First-principles data

| Formula | Symmetry | Case | Functional | Remark | Result | expt. |
|---|---|---|---|---|---|---|
| Ge<sub>2</sub>Ta<sub>2</sub>O<sub>9</sub> | No. 15 | - | DD-r2SCANH with spin-orbit coupling | - | calculated band gap 5.02 eV | - |
| ZrYb<sub>4</sub>N<sub>4</sub> | No. 12 | - | r2SCAN meta-GGA | - | volume per atom 15.3 Å³/atom | - |
| Au<sub>5</sub>Ag<sub>3</sub>Pt<sub>4</sub> | No. 164 | - | r2SCAN meta-GGA | - | formation energy -0.03 eV/atom | - |
| TiIn<sub>2</sub>ZnO<sub>6</sub> | No. 146 | - | r2SCAN+rVV10 | - | volume per atom 11.4 Å³/atom | - |
| PrIrGe | P4/nmm | - | r2SCAN meta-GGA | - | incompressibility 80 GPa | - |
| Na4Nb2SbAsO12 | C2 | - | r2SCAN meta-GGA | - | modulus of rigidity 69 GPa; Young's modulus 174 GPa | - |
| AlZr<sub>2</sub>N MAX phase | - | - | r2SCAN+rVV10 | - | magnetic moment 0.00 μB/atom | - |
| Ge<sub>2</sub>Se<sub>3</sub> | No. 166 | - | r2SCAN+rVV10 | - | modulus of rigidity 13 GPa; Young's modulus 35 GPa | Ge2Se3 (amorphous): shear modulus 8.86 GPa (glass, listed for glass transition range) |
| InYPb<sub>2</sub>Ca<sub>2</sub>Te<sub>6</sub> | No. 12 | - | r2SCAN meta-GGA | - | calculated density 5.97 g/cm³; energy above the convex hull of competing phases 40 meV per atom; cohesive energy 3.66 eV/atom | - |
| Th<sub>3</sub>GdLaCa<sub>3</sub>Br<sub>24</sub> | No. 6 | - | r2SCAN+rVV10 | the magnetic order is undecided | site magnetic moment (max.) 6.99 μB | - |
| Fe<sub>3</sub>Mn<sub>3</sub>SiBP | No. 174 | - | r2SCAN meta-GGA | - | site magnetic moment (max.) 2.93 μB; μ<sub>0M</sub> 1.73 T; abs(P(E<sub>F</sub>)) 35 %; FM stabilisation energy against the most favourable competing order 34 meV per magnetic atom | - |
| Ba<sub>3</sub>Ge<sub>4</sub>Te | No. 140 | - | HSEsol | - | formation energy -0.92 eV/atom | - |
| ScIrMo2O8 | C2/m | - | r2SCAN+U | - | modulus of rigidity 98 GPa; Young's modulus 259 GPa | - |
| CuGaHfS4 | P4122 | - | HSE06 hybrid DFT | - | calculated band gap 1.39 eV | - |
| Fe<sub>4</sub>NiCu<sub>2</sub>LaO<sub>12</sub> | No. 71 | - | r2SCAN+U | - | modulus of rigidity 98 GPa; Young's modulus 253 GPa | - |
| V<sub>4</sub>AlMg<sub>4</sub>LiO<sub>10</sub> | No. 12 | - | r2SCAN+U | - | volume per atom 9.4 Å³/atom | - |
| Y2BiN | P4/nmm | - | r2SCAN meta-GGA | - | formation energy -1.50 eV/atom | - |
| Ce<sub>12</sub>CsO<sub>24</sub> | No. 148 | - | r2SCAN meta-GGA | - | formation energy -3.53 eV/atom | - |
| Ir<sub>8</sub>Sc<sub>7</sub>Rb<sub>15</sub>O<sub>30</sub> | No. 12 | - | HSE06 hybrid DFT | - | formation energy -1.77 eV/atom | - |
| ReNb<sub>7</sub>Ta<sub>7</sub>IrO<sub>40</sub> | No. 8 | - | r2SCANh | - | calculated band gap 2.07 eV | - |
| BiAs<sub>3</sub>O<sub>6</sub> | No. 7 | point defect Ge<sub>As</sub> | r2SCAN+rVV10, against HSE06's band edges | relaxed again to a b axis 8% shorter than its try's | deepest defect level measured from the nearest band edge 1.96 eV; donor ionization energy 2.37 eV; acceptor ionisation energy (E<sub>A</sub> − E<sub>V</sub>) 1.96 eV | - |
| lutetium cobaltite perovskite | - | - | r2SCAN meta-GGA | - | magnetic moment 0.00 μB/atom | - |
| Al<sub>2</sub>PtRhNi<sub>2</sub>NaRbSi<sub>2</sub> | No. 25 | - | r2SCAN+rVV10 | - | calculated density 5.76 g/cm³; energy above the convex hull of competing phases 155 meV per atom; cohesive energy 4.58 eV/atom; electronic DOS g(E<sub>F</sub>) 0.45 per eV per atom | - |
| AgAlS<sub>2</sub> (silver aluminium sulfide) | No. 33 | (120) surface | r2SCAN meta-GGA | - | ΔE<sub>ads</sub> of undissociated H<sub>2</sub> at the r²SCAN level -0.08 eV | - |
| CrB-type yttrium monosilicide | - | rich: Si | r2SCAN+rVV10 | - | surface energy of the most stable facet and termination in the Si-rich limit 1.24 J/m²; work function Φ for the most stable facet and termination at the Si-rich limit 2.43 eV | - |
| Hf10Ta6C15 | Im-3m | - | r2SCAN meta-GGA | - | incompressibility 267 GPa | - |
| HfCuKTe<sub>2</sub>S | No. 63 | - | r2SCAN+rVV10 | - | incompressibility 38 GPa | - |
| BeTa<sub>3</sub>B<sub>5</sub> | No. 189 | - | r2SCAN meta-GGA | - | incompressibility 296 GPa | - |
| HfRaSe<sub>3</sub> | No. 194 | - | r2SCAN meta-GGA | - | formation energy -1.88 eV/atom | - |
| MgRa<sub>2</sub>H<sub>2</sub>S<sub>2</sub> | No. 139 | - | HSE06 hybrid DFT | - | magnetic moment 0.00 μB/atom | - |
| LaNi2Ru3 | P6/mmm | (21-30) surface | r2SCAN meta-GGA | - | surface energy 2.02 J/m² | - |
| Al<sub>2</sub>GaCuLi<sub>2</sub>Ge<sub>6</sub>N<sub>12</sub> | No. 7 | (010) surface | r2SCAN meta-GGA | - | ionization potential (IP) 4.79 eV | - |